Simulation summary

PET-MAD predicts that Sn2OIF (space group Cccm) (temperature: 400) has a thermal expansion anisotropy (α_max − α_min along the cell axes) from 300 K to 400 K in MD with a universal potential of 9.2 10⁻⁶/K.